Simulation summary

According to rVV10, Sn3Se4Te2 (P3m1) has an electronic DOS in a window of about ±0.2 eV centered on the Fermi energy of 0.397 states/eV per atom, a Hill shear modulus of 7.80 GPa, a polycrystalline Young's modulus (Hill) of 21.36 GPa, an elastic stiffness constant C11 of 61.97 GPa, an elastic stiffness constant C12 of 27.82 GPa and an elastic stiffness constant C13 of 28.18 GPa.
At the HISS+SOC level, AgRhMg4 (#123) shows an electronic DOS in a window of about ±0.2 eV centered on the Fermi energy of 0.218 states/eV per atom.
At the r²SCAN+rVV10 level, Mn2Ba3O5 (#71) (remark: not the ground state) shows an electronic DOS in a window of about ±0.2 eV centered on the Fermi energy of 0.136 states/eV per atom, a DOS spin polarization near E_F of 21.21 % and a maximum atom-resolved spin moment of 3.179 μB.
At the r²SCAN level, Ga3Rh2Ir (#123) shows an electronic DOS in a window of about ±0.2 eV centered on the Fermi energy of 0.367 states/eV per atom, a direction-averaged Drude plasma frequency of 4.711 eV, a basal-plane Drude plasma energy ħω_p of 4.782 eV, a free-carrier plasma energy in the c direction of 4.564 eV, a bulk resistivity × MFP, directional mean of 17.86 10⁻¹⁶ Ω m² and a ρλ figure of merit for basal-plane transport of 16.99 10⁻¹⁶ Ω m².